DFT results

crystal & space group & case & method & result \\
\hline
Sr3Ga3Si2TaO14 & P321 & - & HSE06 & calculated smallest valence-to-conduction band gap at the same k-point 5.897 eV \\
MgZnO$_{2}$ & Pmn2$_{1}$, no. 31 & -1.5% axial strain in the [001] direction & PBE & d$_{max}$ from Zn to its first coordination shell 2.014 Å; mean transverse normal strain 0.473 % \\
Hf3ZrS8 & P-42m & - & PBEsol & V/N 19.7 A^3/atom \\
SrY2CoO5 & Immm & +1.2% biaxial strain in the (001) plane & PBEsol & V/N 13.0 A^3/atom \\